Computed values

LiMnNi₂ in Fm3̄m, cubic, in the MnPd₂Li lattice by WC => near-Fermi-level density of states (DOS, window half-width ≈ 0.2 eV) 0.523 states/eV per atom, average Fermi velocity 4.141 10⁵ m/s, spin polarisation in the vicinity of the Fermi level -2.22 %, maximum site-projected spin moment 3.451 Bohr magnetons
Mo₄W₅ in C2/m, monoclinic by r²SCAN => near-Fermi-level density of states (DOS, window half-width ≈ 0.2 eV) 0.475 states/eV per atom
Al₂Ti in Cmmm, orthorhombic by r²SCAN => near-Fermi-level density of states (DOS, window half-width ≈ 0.2 eV) 0.403 states/eV per atom
Hf₃MgPt₂ in P4/mmm, tetragonal by optB88-vdW => near-Fermi-level density of states (DOS, window half-width ≈ 0.2 eV) 0.809 states/eV per atom
Hf2V3Co in R-3m, at 5 GPa by LDA => near-Fermi-level density of states (DOS, window half-width ≈ 0.2 eV) 0.842 states/eV per atom
Mn3Si in Pm-3n by PBEsol+SOC => near-Fermi-level density of states (DOS, window half-width ≈ 0.2 eV) 1.397 states/eV per atom, maximum site-projected spin moment 0.553 Bohr magnetons, maximum absolute site-resolved orbital moment m_orb 0.009 Bohr magnetons [lab value: Mn3Si (DO3, Fm-3m): ordered moment = 0.19 μB (for Mn, A,C site)]
AlCu₄Sc₅ in P4/mmm, tetragonal, uniaxially strained by +1.5% along [100] by HSE06 => near-Fermi-level density of states (DOS, window half-width ≈ 0.2 eV) 0.543 states/eV per atom, strain energy 1.002 meV per atom, axial stress under uniaxial loading (tensile positive) 1.195 GPa
As₂PbSn in R3m, rhombohedral, +3.6% [112̄0]/[11̄00] shear strain by HSE06 => near-Fermi-level density of states (DOS, window half-width ≈ 0.2 eV) 0.382 states/eV per atom, average Fermi velocity 8.381 10⁵ m/s